1. Sc3Zn2Ga (P4/mmm), neutral Sc-on-Zn antisite, 24-atom cell, from the pure elements: HSE (remark: doubtful: it includes the strain energy of another functional's geometry) formation energy 2.0 eV
2. In3RhCa3Ge2, film, in (10-10) orientation,, slab thickness of about 13 Å, indexed in the ordered cell, Ca atoms nearest the surface replaced with Sr: LDA D(E) averaged from about 0.2 eV below to about 0.2 eV above E_F 0.654 states/eV per atom